DFT results

## AuBaIn₃ (I4mm, No. 107), Au_In⁰ (5-fold site), 25-atom cell, from the pure elements
HSE results
remark: doubtful: it includes the strain energy of another functional's geometry
formation energy E_f: -0.1 eV

## Ba2AuCu3As4 (C222), Zn substituting for As (site 1 of 3), 1 in 12
HSE results
density of states within about 0.4 eV of the Fermi energy: 0.261 states/eV per atom

## GaIn₆SeTe₆ (Cm, No. 8), V_Te⁰ (site 4 of 6), 42-atom cell, from the pure elements
GGA-PBEsol results
remark: doubtful
formation energy E_f: 1.2 eV

## Ta4RhCo (P4/mcc)
r2SCAN+rVV10 results
density of states within about 0.4 eV of the Fermi energy: 0.786 states/eV per atom

## GaAl4AsSb4 (R3m), Te substituting for Sb (site 3 of 4), 1 in 28
r²SCAN results
lattice constant a: 4.311 Å
c-axis length: 52.62 Å
average distance from the dopant site to its 4 nearest neighbors: 2.753 Å
relative variation of the volume per atom: 0.330 %

## BiSc₅ (Cmmm, No. 65), (100) face, 6.7 Å film
SevenNet-0 (machine-learned potential) results
surface energy σ: 0.9 J m⁻²

## Al₅Pd₂Zr (I4/mmm, No. 139), (100) face, 8.2 Å film
GGA-PBEsol results
density of states within about 0.2 eV of the Fermi energy: 0.445 states/eV per atom

## AgCu₂Sb₂Sr (P3̄m1, No. 164), (101̄0) face, 11.4 Å film
HSE results
remark: doubtful: it includes the strain energy of another functional's geometry
surface energy σ: 0.7 J m⁻²

## NiAs-type cobalt(II) sulfide (P6₃/mmc, No. 194)
LDA results
density of states within about 0.2 eV of the Fermi energy: 0.844 states/eV per atom
Fermi-surface average of vF: 3.170 10⁵ m/s

## In₃N₂P (P1, No. 1), Pᵢ⁰, 24-atom cell, from the pure elements
rev-vdW-DF2 results
remark: doubtful: it includes the strain energy of another functional's geometry
formation energy E_f: 2.4 eV

## AgAl₂Cu₄Ni (R3m, No. 160), Al_Ni⁰, 32-atom cell, from the pure elements
r²SCAN results
formation energy E_f: 0.3 eV

## TiVPt6 (P4/mmm), Ni substituting for Pt (next to 8 Pt and 4 V), 1 in 24
r²SCAN results
remark: doubtful
lattice constant a: 3.904 Å
c-axis length: 7.784 Å
average distance from the dopant site to its 12 nearest neighbors: 2.726 Å
relative variation of the volume per atom: -0.872 %

## AgAsGeO₅ (C2/c, No. 15), V_As⁰, 32-atom cell
r²SCAN results
average outward relaxation of the first-neighbor shell around the defect: 0.128 Å
largest atomic shift in the host crystal: 1.380 Å

## ilmenite-type zinc metatitanate (R3̄, No. 148), Mg_Ti, 1 in 8
GGA-PBEsol results
ΔE_sub: 6.1 eV

## BCo₂Fe (Pnma, No. 62), (010) face, 6.5 Å film
MACE-MPA-0 (machine-learned potential) results
surface energy σ: 2.8 J m⁻²

## CoIrSc₂ (P4/mmm, No. 123), V_Sc⁰, 32-atom cell
GGA-PBEsol results
density of states within about 0.4 eV of the Fermi energy: 0.500 states/eV per atom
maximum site-projected spin moment: 0.000 μ_B

## MoO₈TiV₂ (Cmm2, No. 35), (010) face, 9.9 Å film
HSE results
density of states within about 0.2 eV of the Fermi energy: 0.091 states/eV per atom
spin polarization near EF: 100 %
maximum site-projected spin moment: 1.560 μ_B

## Te₄Zr₅ (I4/m, No. 87), Bi_Zr (12-fold site), 1 in 15
PET-OMat-S (machine-learned potential) results
ΔE_sub: 1.2 eV

## Ta5Mo3 (C2/m), Ti substituting for Ta (site 3 of 3), 1 in 15
r²SCAN results
ΔE_sub: 0.2 eV

## C₂Cr₂N₃Ti₃ (R3̄m, No. 166), V_C⁰, 40-atom cell
r²SCAN results
average outward relaxation of the first-neighbor shell around the defect: 0.068 Å
largest atomic shift in the host crystal: 0.114 Å

## AlNZr₃ (Cmcm, No. 63)
SG4 results
density of states within about 0.4 eV of the Fermi energy: 0.605 states/eV per atom

## Rb2Ti6O13 (C2/m), neutral O interstitial, 42-atom cell, from the pure elements
GAM results
remark: doubtful: it includes the strain energy of another functional's geometry
formation energy E_f: 1.5 eV

## InBiS (C2/m), sheet, 5 layers
MS-PBEl results
IP: 4.7 eV

## FePtSb₂Zr₂ (I4̄2d, No. 122)
GGA-PBEsol results
ΔEf: -0.9 eV per atom

## Mg₃MnO₄ (Pmmm, No. 47)
r²SCAN results
maximum site-projected spin moment: 4.452 μ_B

## Co₃Ga₂Zn (P4/mmm, No. 123)
LDA results
theoretical band gap: 0.0 eV

## Mn2NiAl3 (P4/mmm), (110) surface, 3.9 Å film
GGA-PBEsol results
E_vac − EF: 4.6 eV

## Cs2Cd2SPo2 (C2/m), (010) surface, 7.1 Å film
GGA-PBEsol results
theoretical band gap: 1.4 eV

## Pt2NiAl4 (R-3m), (10-10) surface, 6.0 Å film
r²SCAN results
surface energy σ: 1.8 J m⁻²

## Cs₂Se₄TlV (I4̄2m, No. 121), (001) face, 11.5 Å film
GGA-PBEsol results
theoretical Eg (direct): 0.781 eV

## Pb₃S₃Sn₂Te₂ (Cm, No. 8), Se_S (next to 5 Pb and 1 Sn), 1 in 9
HSE results
theoretical width of the largest electronic gap close to EF: 0.977 eV
theoretical ε(lowest unoccupied) − ε(highest occupied): 0.977 eV

## Ge₂Mn₂Yb (I4/mmm, No. 139), (100) face, 3.9 Å film
HISS results
remark: doubtful: it includes the strain energy of another functional's geometry
surface energy σ: 1.1 J m⁻²